the transition state of the gas-phase addition WOCl4 + CH3OH → W(CH3O)(OH)Cl4, singlet path by ωB97X-V → abs(ν_imag) 1408 cm^-1, total Hirshfeld charge of the reactant 1 fragment -0.11 e
amorphous InGaZnO4, O atom (bonded to 2 Ga and 1 Zn; 2.96 Å from the defect) at an O vacancy holding one H (charge -1; as H on metal; the missing O was bonded to 1 Ga and 2 Zn; nearest metals Zn at 1.9 Å, Ga at 2.0 Å, Zn at 2.1 Å, Ga at 2.6 Å and Zn at 2.9 Å) by LAK on r2SCAN geometries (remark: such values missed their lab check; a learned potential made the glass; metals trap two of the electrons, and in HSE06 such forms are almost never as stable as charge +1; includes a lasting rearrangement of the glass) → ¹⁷O NMR quadrupolar coupling parameter C_Q 4.69 MHz
amorphous InZnO_x (In/Zn = 1/1), O atom (bonded to 2 In and 2 Zn; 2.78 Å from the defect) at an O vacancy (charge 0; the missing O was bonded to 1 In and 3 Zn; nearest metals Zn at 1.4 Å, Zn at 1.8 Å, Zn at 1.9 Å, In at 2.3 Å and Zn at 3.0 Å) by LAK on r2SCAN geometries (remark: such values missed their lab check; a learned potential made the glass) → ¹⁷O NMR quadrupolar coupling parameter C_Q 2.09 MHz
β-Si3N4(0001) (6.0 NH2/nm², 6.0 NH/nm²), surface N atom (bonded to 2 H and 2 Si; donating 2 H bonds to N; 1.4 Å below the adsorbate-free surface's top heavy atom) beside the adsorbed product of the step N-H* + MoCl5 → N-MoCl4* + HCl, 0.67 nm⁻² coverage by r2SCAN+rVV10 (remark: the product may have lower forms) → shortest N-H bond distance 1.03 angstrom, N-H bond length (max) 1.05 angstrom, shortest N-Si bond distance 1.82 angstrom, N-Si bond length (max) 1.84 angstrom, min. donated HB length (H···N) 1.91 angstrom
V3Si [Pm-3n], randomly placed V vacancies, 6.2 per 100 lattice sites, or 8% of the V sites by r2SCAN on PBEsol geometries → DOS at E_F 0.99 states/(eV atom)
wurtzite Al0.75Sc0.25N with B on 12.5% of the cation sites, stress-free, one quasi-random Al30Sc12B6N48 cell, single domain by r2SCAN+rVV10 (remark: not checked against measurements) → 33 component of the piezoelectric stress tensor e 2.77 C/m², 31 component of the piezoelectric stress tensor e -0.64 C/m², 15 component of the piezoelectric stress tensor e -0.22 C/m², e31,eff of a substrate-clamped thin film -2.18 C/m²
(111)-oriented CoSi2 with a bare surface ending in the atomic planes Si, Co, Si, surface Si atom (bonded to 3 Co and 2 Si, and to C of the adsorbate; level with the adsorbate-free surface's top heavy atom; one of 2 alike) beside intact adsorbed thiophene, 0.91 nm⁻² coverage by r2SCAN ΔSCF on r2SCAN+rVV10 geometries (remark: its lab check passed, but had no case like this) → Si 2p3/2 core-electron binding energy (CEBE) from E_F on a scale anchored to one measured line 99.23 eV, Si 2p3/2 core-level shift with respect to the substrate line -0.16 eV, Si 2p3/2 BE shift from the substrate line (initial-state part only) -0.13 eV, final-state contribution to the Si 2p3/2 core-level shift relative to the substrate peak -0.03 eV
amorphous oxide with a metal composition of In:Ga:Zn = 2:2:1, In atom (bonded to 6 O at 2.12 to 2.33 Å), quenched, defect-free, sample ID 2 by HSE06 on r2SCAN geometries (remark: such values missed their lab check, which had only other elements; a learned potential made the glass; the sign means little, as η is near 1) → quadrupole coupling constant C_Q of ¹¹⁵In -140 MHz